At the harmonic transition-state theory on rev-vdW-DF2 level, the SiCl(CH3)3* fragmentation step giving SiCl(CH3)2* + CH3* on an Mo(110) slab (remark: this method missed its lab check on barriers; the path may rise further; only an estimate, as no saddle converged; a reactant or product has no intact minimum; further bonds break past the saddle) shows a log10 of the forward rate constant in s⁻¹ (200 °C) of 7.5, a log10 of the forward rate constant in s⁻¹ (300 °C) of 8.2, a log10 of the forward rate constant in s⁻¹ (400 °C) of 8.7 and a log10 of the reaction probability per collision from the gas (300 °C) of -2.1.
According to r2SCAN + T-matrix and Boltzmann transport, a substitutional arsenic impurity at the aluminum site in aluminum nitride (direction-averaged, q = +2, n_def = 1e20 cm⁻³, carrier-phonon scattering not included) (remark: this method missed its lab check on dopants that give free carriers; the defect's scattering is probably a little low) has a reduction of the lattice thermal conductivity at 300 K of 48 % and an added thermal resistivity at 300 K of 2.6 m K/kW.
According to HSE06 + one-dimensional multiphonon theory, interstitial Pt in wurtzite GaN (space group P63mc) (net spin 0 μB at charge +4 and 1 μB at charge +3) (remark: one charge is never the lowest (negative U); the carrier changes its orbital on the way; from an extrapolated curve; other routes probably dominate; depends on where the coupling is taken; such values missed their lab check badly, and real capture can be far faster) has a direct multiphonon capture cross-section at 300 K (electron capture at charge +4) of 1.7e-23 cm², a direct multiphonon capture cross-section at 150 K (electron capture at charge +4) of 1.2e-24 cm², a direct multiphonon capture cross-section at 450 K (electron capture at charge +4) of 3.3e-22 cm², a direct multiphonon capture coefficient at 300 K (electron capture at charge +4) of 4.3e-16 cm³/s and an activation energy of the capture cross-section near 300 K (electron capture at charge +4) of 0.16 eV.
At the HSE06 on r2SCAN geometries level, the (111) ISF in silicon carbide (space group #216) shows a step in an electron's potential energy across the fault (going towards the cation face) of 0.254 eV.
At the scalar-relativistic MP2 level, a free pair of neutral lutetium and bismuth atoms (CM-frame energies, classical scattering off the repulsive wall of the lowest electronic state found) (remark: not checked against measurements) shows a momentum-transfer cross section (at 100 eV) of 5.99 Å².
According to ωB97M-V//ωB97X-D3(BJ), the gas-phase dissociation SiHMe(OEt)⁺ → SiMe(OEt)⁺ + H (remark: not checked against measurements) has a dissociation energy at 0 K of 3.74 eV.
According to PBEsol on HSE06 geometries, hydrogen in an interstitial position adjacent to a substitutional nitrogen impurity at the oxygen site in baddeleyite (zirconium dioxide) (charge +1, spin 1/2, on the O site with 3 Zr at a mean 2.09 Å, about C1 symmetry, nucleus: O with 4 Zr at 2.17 to 2.32 Å and 1 H at 2.31 Å, 2.79 Å from the atom with the most spin) (remark: this charge is never the stable one) has an isotropic ¹⁷O hyperfine coupling a of -1.90 MHz, an axial ¹⁷O hyperfine coupling b (A∥ = a + 2b) of -2.24 MHz, a quadrupole coupling eQVzz/h of ¹⁷O of -0.65 MHz and a net spin on the atom (in its Voronoi cell) of 0.012 electrons.
At the DFT (r2SCAN) level, an In atom (neighbours O at 2.11, 2.13, 2.14, 2.17 and 2.30 Å; nearest metal In at 3.19 Å; 4.36 Å from the defect) at an O vacancy (charge +1; the missing O was bonded to 2 In and 1 Ga; nearest metals In at 1.7 Å, Ga at 2.0 Å, In at 2.3 Å, In at 3.0 Å and In at 3.4 Å) in amorphous In-Ga-Zn oxide (In:Ga:Zn = 3:1:1) (remark: a learned potential made the glass; it may ionize in a larger cell; this form is never the stable one in HSE06) shows a net s spin on the atom (in its PAW sphere) of 0.004 electrons, a net p spin on the atom (in its PAW sphere) of 0.001 electrons and a net d spin on the atom (in its PAW sphere) of 0.001 electrons.
According to transition-state theory on optB88-vdW//r2SCAN+rVV10, HfCl4 adsorbed on a full inhibitor layer of bis(dimethylamino)dimethylsilane (bound by SiMe2(NMe2)2 + H* → SiC4H12N* + C2H7N; 1.8 per nm²), less one molecule per cell, on amorphous Al2O3 surface with an OH density of 7.2 nm⁻² (in-plane cell area 1.11 nm²) (remark: not checked against measurements; one patch of a glass that a learned potential made; the slab has a lower form; with estimated vibrations) has a Arrhenius activation energy of molecular desorption (250 °C) of 2.42 eV, a log10 of the rate constant of molecular desorption in s⁻¹ (150 °C) of -11.8, a log10 of the rate constant of molecular desorption in s⁻¹ (250 °C) of -6.3 and a log10 of the rate constant of molecular desorption in s⁻¹ (350 °C) of -2.6.
At the rev-vdW-DF2//r2SCAN+rVV10 level, the reaction O-AlMe(OiPr)* + H2O + H2O → O-Al(OH)(OiPr)* + CH4 + H2O (co-reactant's ligand exchange; following O-H* + AlMe2(OiPr) → O-AlMe(OiPr)* + CH4; the grafted Al is bonded to one O and one OH of the surface) on α-cristobalite SiO2(101) with 4.9 single silanols per nm² (1.63 nm² cell) (remark: not checked against measurements) shows a co-adsorption energy of both molecules before reaction (negative if bound) of -1.50 eV, a reaction energy (from the separated reactants to the separated products) of -1.29 eV, a reaction energy (from the separated reactants to the separated products, at the best site found) of -1.40 eV, a reaction energy (from the separated reactants to the adsorbed products, before desorption) of -2.00 eV and a desorption energy of both gaseous products of 0.71 eV.
At the HSE06 (partly with r2SCAN force constants) + T-matrix and Boltzmann transport level, interstitial B in diamond cubic Si (space group Fd-3m) (charge +1, no free-carrier scattering, 1e20 defects/cm³) (remark: the same calculation in r2SCAN missed its lab check on dopants that give free carriers; from a small supercell, whose images affect the defect strongly) shows a lattice thermal conductivity at 200 K of 202 W/(m K), a lattice thermal conductivity at 400 K of 87.9 W/(m K) and a lattice thermal conductivity at 600 K of 57.8 W/(m K).
According to DFT (r2SCAN), an O atom (bonded to 1 In, 1 Ga and 2 Zn; 3.92 Å from the defect) at an O vacancy holding one H (charge +1; as H on metal; the missing O was bonded to 3 Ga and 1 Zn; nearest metals Ga at 2.1 Å, Zn at 2.2 Å, Ga at 2.4 Å, Ga at 2.5 Å and Ga at 3.1 Å) in underdense amorphous InGaZnO4 of density 5.53 g/cm³ (remark: not checked against measurements; a learned potential made the glass; the structure isn't a minimum in HSE06; without the cell's charged background, about 0.2 eV higher per unit of positive charge; with the core hole its sign may differ) has an initial-state O 1s binding-energy shift (relative to its element's mean in the defect-free film) of 0.48 eV and an initial-state O 1s binding-energy shift (relative to the same atom without the defect) of 0.40 eV.
At the DFT (LDA) level, antiparallel bilayer ZrSe2 sliding from AbC AcB to AbC BaC stacking (sites labeled bottom to top, uppercase for anions and lowercase for cations) (remark: not checked against measurements; rough, as the gap is nearly or fully closed) shows an energy of a shear domain wall (Frenkel-Kontorova model) of 0.605 eV/nm, an energy of a tensile domain wall (Frenkel-Kontorova model) of 0.952 eV/nm and a width of a tensile domain wall (Frenkel-Kontorova model) of 7.07 nm.
According to binary-encounter-Bethe (BEB) theory on Hartree-Fock orbitals with an ωB97M-V threshold, gaseous BrCN (name: cyanogen bromide) (remark: not checked against measurements) has a peak total electron-impact ionization cross section of 6.45 Å² and an electron energy at the peak of the ionization cross section of 76 eV.
According to rev-vdW-DF2//r2SCAN+rVV10, the reaction Si2H6(g) → SiH3* + SiH3* (dissociative adsorption) at the two atoms of one dimer (bare Si and bare Si) on H-terminated Si(001)-(2×1) apart from the reaction site, with one Ge atom in the nearest equivalent top-layer site not bonded to the reaction site (in-plane supercell area 2.36 nm²) (remark: r2SCAN+rVV10 missed its lab check on barriers) has an activation barrier (from the adsorbed state) of 0.40 eV, a transition-state energy (relative to the separated reactants) of -0.02 eV, a reverse barrier of 2.48 eV and an overall barrier (largest rise from any state to a later one) of 0.40 eV.
According to rev-vdW-DF2, the reaction Co(iPr-amd)2* → Co(iPr-amd)* + iPr-amd* on Al/Co-terminated CoAl(110) (iPr-amd: N,N'-diisopropylacetamidinate) (remark: this method puts whole depositions too far uphill; the program warned about an electronic state) has a reaction energy (each species adsorbed separately) of -1.31 eV.
According to r2SCAN+rVV10, Si2H6 adsorbed on hydroxylated monoclinic HfO2(-111), with 2.3 terminal OH, 2.3 bridging OH and 2.3 H2O per nm² (coverage 0.76 per nm², intact) (remark: not checked against measurements) has an adsorption energy (negative if bound) of -0.53 eV.
According to HSE06 ΔSCF, a Si atom (bonded to 4 O at 1.58 to 1.62 Å; 3.8 Å from the defect's centre; 3.3 Å into the amorphous SiO2 from the interface) at interstitial C (charge +2; 3.9 Å into the amorphous SiO2 from the interface) in a stack of SiO2 on 4H-SiC(11-20) (remark: atoms' shifts narrowly missed their lab check; one small model of the interface; includes a wider rearrangement of the stack; not converged with the cell's size; the frozen core made Si's shifts 12% too large in test molecules; includes this model's interface dipole) has a core-level Si 2p binding-energy shift (relative to the mean line inside the 4H-SiC without the defect) of 2.59 eV.
According to r2SCAN+rVV10, Au on Pt's site in free-standing monolayer 1T-PtSe2 has a most stable charge with Fermi level in mid gap of 0.00 e.
According to r2SCAN with semicore states, an In atom (bonded to 6 O at 2.04 to 2.33 Å) in amorphous indium gallium zinc oxide with an atomic ratio of In:Ga:Zn = 2:3:1 (sample 1, generated by quenching, no defect introduced) (remark: such values missed their lab check, which had only other elements; a learned potential made the glass; the sign means little, as η is near 1) has a quadrupole coupling C_Q of ¹¹⁵In of -180 MHz.
At the optB86b-vdW on r2SCAN geometries level, a substitutional nickel impurity at the tungsten site in ditungsten carbide (space group #162) (remark: not checked against measurements) shows a solution energy (against bulk Ni and bulk W) of 0.63 eV.
At the PBEsol on r2SCAN geometries level, the model's 2 O atoms bonded to three Al and one W in the amorphous Al2O3 in a stack of amorphous Al2O3 between W(110) electrodes with 6.2 more O per nm² (remark: atoms' shifts narrowly missed their lab check; one small model of the interface; the stack has a lower, rebuilt form; the shift's zero is unsure by a few tenths of an eV) shows a mean initial-state O 1s binding-energy shift (relative to the mean line 3 to 5.5 Å from the metal in the amorphous Al2O3) of 0.27 eV, a lowest initial-state O 1s binding-energy shift (relative to the mean line 3 to 5.5 Å from the metal in the amorphous Al2O3) of 0.26 eV and a highest initial-state O 1s binding-energy shift (relative to the mean line 3 to 5.5 Å from the metal in the amorphous Al2O3) of 0.28 eV.
According to harmonic transition-state theory on rev-vdW-DF2, the CHCHC* fragmentation step giving CHC* + CH* on an Ru(10-15) slab (remark: this method missed its lab check on barriers) has a log10 of the forward rate constant in s⁻¹ (200 °C) of 0.1, a log10 of the forward rate constant in s⁻¹ (300 °C) of 2.4, a log10 of the forward rate constant in s⁻¹ (400 °C) of 4.0 and a log10 of the backward rate constant in s⁻¹ (300 °C, per site at unit coverages) of -2.2.
According to r2SCAN+rVV10//rev-vdW-DF2, CH3C(CH2)(CH3)NH2 adsorbed on Rh(111) (remark: the same calculation in rev-vdW-DF2 missed its lab check; the slab's lower magnetic state isn't used) has a formation energy (against CH4(g), NH3(g) and H2(g)) of 1.78 eV.